r²SCAN gives AlPt₄Pd₄ (I4/mmm, no. 139) a formation energy of -0.34 eV per atom.
r²SCAN predicts that SrCu4Ge2 (Cmmm) has a formation energy of -0.22 eV per atom.
r2SCAN+rVV10 predicts that CePb₂Cs₃Se₆ (C2/m, no. 12) has a formation energy of -1.25 eV per atom.
r²SCAN predicts that Pb₂GeF₈ (C2/m, no. 12) has a formation energy of -2.64 eV per atom.